Simulation summary

r2SCAN run on Th2Cu [I4/mcm], (101) facet, film thickness 11.1 Å finished: computed band gap = 0.00 eV; vs measured: bulk Th2Cu (I4/mcm): band gap = 0 eV (a metal, no gap)